Computed values

formula  symmetry  case  theory  remark  A_iso(¹⁷⁷Hf) [MHz]  b(¹⁷⁷Hf) in A∥ = a + 2b [MHz]
monoclinic HfO₂  P2₁/c  hydrogen–fluorine defect pair (Hᵢ–F(O)), charge +1, spin 1/2, on the O site with 3 Hf at a mean 2.08 Å, about C1 symmetry, nucleus: Hf with 7 O at 2.05 to 2.24 Å, 3.34 Å from the atom with the most spin  DD-PBE0 on HSE06 geometries  hardly checked against measurements for such a metal; this charge is never the stable one; the orbital term is left out, and may be large; the isotropic part lacks core polarization  18.9  -0.88